Crystal, Space group, Method, Result
HfSn2S4Se2, P-3m1, TASK, strong optical absorption onset E_onset at 10 μm⁻¹ 2.936 eV; reflectivity at 589 nm 23.75 %; n at 589 nm 2.900; absorption index k at 589 nm 0.047; n at 193 nm 2.868; absorption index k at 193 nm 1.770
Sc3Y5Sb6As2, "R-3m, #166", r2SCAN, formation energy -1.35 eV per atom
CoMnCaBaO5, "I4/mmm, #139", PBEsol, N(E) within ~0.4 eV of EF 0.457 states/eV per atom; spin polarization P close to the Fermi level -34.72 %; maximum local spin moment 2.997 μB
PtVTi2, "Ama2, #40", HSE06, formation energy -0.67 eV per atom